HSE06 on r²SCAN+rVV10 geometries predicts that rock salt AlN with Ga on 12.5% of the cation sites and Lu on 12.5% of the cation sites (stress-free, one quasi-random Al36Ga6Lu6N48 cell) (remark: not checked against measurements) has a highest filled level relative to the wurtzite phase's (aligned at the anions) of 0.87 eV and a lowest empty level relative to the wurtzite phase's (aligned at the anions) of 0.29 eV.
r²SCAN gives cobalt aluminide (CoAl) (Pm-3m) ((001)[100] shear loading, all other σij = 0) (remark: run without spin, though a magnetic state lies lower at the highest stress) a distance between the Co-Al neighbours that the load stretches most (at 17.5% shear strain) of 2.610 Å, a distance between the Co-Al neighbours that the load stretches most (at 21% shear strain) of 2.649 Å, a distance between the Co-Al neighbours that the load stretches most (at 24.5% shear strain) of 2.690 Å, a distance between the Co-Al neighbours that the load stretches most (at 28% shear strain) of 2.733 Å, a distance between the Co-Al neighbours that the load stretches most (at 31.5% shear strain) of 2.778 Å and a distance between the Co-Al neighbours that the load stretches most (at 35% shear strain) of 2.825 Å.
r²SCAN+rVV10 on rescaled r²SCAN geometries gives Br hopping between interstitial positions in TiAlN2 (I41/amd) (resting state: Br_N + kicked-out N) (remark: not checked against measurements; the small cell strains the interstitial, raising its energy; the small cell strains the saddle, raising its energy; a lower path may have been missed; by separate channels that join only at a higher energy) a migration barrier for diffusion within the (001) plane (without zero-point energy) of 4.15 eV and a migration barrier for diffusion within the (001) plane (with zero-point energy from r2SCAN) of 4.15 eV.
r²SCAN predicts that an O atom (bonded to 2 In and 1 Ga; to 2 In and 2 Ga without the defect; 3.10 Å from the defect) at interstitial H (charge +1; as a hydroxyl; nearest metals Ga at 2.2 Å, Ga at 2.4 Å, Ga at 2.5 Å, In at 2.9 Å and Ga at 3.3 Å) in a-In-Ga-O (cation ratio In:Ga = 1:2) (remark: such values missed their lab check; a learned potential made the glass) has a quadrupole coupling C_Q of ¹⁷O of 4.41 MHz and a field-gradient asymmetry η of 0.54.
optB88-vdW on rev-vdW-DF2 geometries gives an ordered monolayer of the phosphonic acid C12H27O3P (R-PO(OH)2 → RPO3* + H2, R = dodecyl) on clean Al(111) (packing density 4.84 molecules/nm², 1 per supercell) (remark: not checked against measurements; noisy by about 0.05 eV) a work function of the uncoated surface of 4.26 eV.
r²SCAN+rVV10 + harmonic transition-state theory on rescaled r²SCAN geometries and vibrations gives P hopping between interstitial positions in trinickel aluminide (Ni3Al) (Pm-3m) (via kick-out of Ni by P, p(PH3) = p(H2) = 1 bar, assuming the dilute limit and no compound formation) (remark: not checked against measurements; run without spin, though r2SCAN would give the crystal moments) a log10 of the permeability in atoms/(m s) (100 °C) of -3.9 and a log10 of the permeability in atoms/(m s) (400 °C) of 8.1.
ωB97M-V/SMD//B3LYP-D4 predicts that Si(SiH3)3-Br + OH⁻ (Si-Br cleavage in water, cluster model of halogen-etched Si) (explicit solvation by 4 further H2O, 1 mol dm⁻³ etchant, associative mechanism as an alternative to the lowest route found) (remark: this method missed its lab check; rough, as a constrained structure stands in for a saddle) has a Gibbs energy barrier at 25 °C (largest rise from the reactants or any minimum reached first) of 31.5 kJ/mol.
LC-ωPBE-D3(BJ)/SMD//B3LYP-D4 gives Si–Ge bond cleavage in SiF3-Ge(SiH3)3 (a cluster model of SiGe) by HF2⁻ in aqueous solution (1 M etchant, 3 more waters treated explicitly, associative channel) (remark: this method missed its lab check; the vibrations don't confirm a saddle; ωB97M-V's barriers for Ge and SiGe are far above those from measured etch rates) a Gibbs energy barrier at 25 °C (largest rise from the reactants or any minimum reached first) of 37.0 kJ/mol and a log10 of the Eyring rate per bond in s⁻¹ (25 °C, 1 mol/L of etchant) of 6.3.
HSE06-D3(BJ)//r²SCAN+rVV10 gives the reaction SiH3Cl(g) → SiH2Cl* + H* (dissociative adsorption) at the two atoms of the upper terrace's last dimer (bare Si and bare Si) on otherwise H-covered Si(001)-2×1 with rebonded SB steps (4.73 nm² cell) (remark: not checked against measurements) an adsorption energy before reaction (negative if bound) of -0.43 eV and a reaction energy (from the separated reactants to the product) of -2.39 eV.
r²SCAN on r²SCAN+rVV10 geometries gives a surface O atom (bonded to Zn, and to B of the adsorbate; accepting an H bond from O; 0.5 Å above the adsorbate-free surface's top heavy atom) beside intact adsorbed BCl3 on hydroxylated (0001) surface of wurtzite ZnO with 5.6 bridging OH groups per nm² (adsorbate coverage of 0.92 per nm²) (remark: the slab has an unscreened polarization field; at best metastable, as a reacted form is lower; a bond of the surface opens) a Bader charge of O (ground state) of -1.49 e and a Bader charge of O (with the core hole, counting its charge) of -0.89 e.
a mean-field microkinetic model on rev-vdW-DF2 (worse than guessing on published processes) gives thermal ALD of CuAl on Al/Cu-terminated η2-CuAl(001) (axes b < c < a) from [CuI]3, then Al(CH3CH(CH2)CH3)3 (doses: 10 Pa for 2 s then 100 Pa for 10 s, with 5 s purges) (remark: this model missed its lab check; growth may be false or begin too cold, as the functionals may put it too far downhill; growth from the precursor alone may be false; unlimited, CVD-like growth from an endless supply of gas, off the film's composition; the co-reactant alone keeps depositing its own metal) a net Al growth per cycle (300 °C) of 1.4e+06 atoms/nm² and a net Cu growth per cycle (300 °C) of 12000 atoms/nm².
r²SCAN on HSE06 geometries predicts that Rh substituting for Si (Rh(Si)) in beta-silicon nitride (P63/m) (charge -2, spin 3/2, about Cs symmetry, nucleus: N with 3 Si at 1.71 to 1.74 Å, 4.53 Å from the atom with the most spin) has a quadrupole coupling eQVzz/h of ¹⁴N of -2.27 MHz and a net spin on the atom (in its Voronoi cell) of 0.015 electrons.
PBEsol predicts that interstitial C next to a vacancy of Zr in ZrSi (Cmcm) (remark: not checked against measurements) has a formation energy relative to that of C's most stable site (extreme Zr-rich limit, where a native defect costs no energy) of 6.61 eV, a formation energy relative to that of C's most stable site (extreme Si-rich limit, where a native defect costs no energy) of 0.60 eV and a formation energy relative to that of C's most stable site (chemical potentials midway between their two extremes) of 2.72 eV.
r²SCAN on HSE06 geometries predicts that C substituting for N complexed with Zn substituting for Al (C(N)–Zn(Al)) in wurtzite aluminum nitride (charge -1, spin 1/2, about C3v symmetry, nucleus: Al with 3 N at 1.89 to 1.92 Å and 1 C at 1.91 Å, 1.91 Å from the atom with the most spin, mean of 3 alike) (remark: the isotropic part lacks core polarization) has an isotropic ²⁷Al hyperfine coupling a of -27.1 MHz and an axial ²⁷Al hyperfine coupling b (A∥ = a + 2b) of 1.59 MHz.
optB86b-vdW on r²SCAN geometries gives vacancy-assisted Ti migration in tantalum nitride (TaN) (P-62m) (substituting for Ta, as a complex with a vacant Ta site) (remark: not checked against measurements; may not be converged with the cell's size) a solute-vacancy binding energy (positive if they attract) of -0.19 eV.
harmonic transition-state theory on r²SCAN+rVV10//rev-vdW-DF2 gives the reaction RhCl(PF3)2* → RhCl(PF3)* + PF3* on Rh(211) precovered with 4.5 Si per nm² (1.78 nm² cell) (remark: the same calculation in rev-vdW-DF2 missed its lab check on clean surfaces' barriers; no saddle, as the path falls straight to the products; the slab's lower magnetic state isn't used; may be too fast, as any rise to the separated fragments isn't counted; further bonds break past the saddle) a log10 of the reaction probability per collision from the gas (300 °C) of 0.0.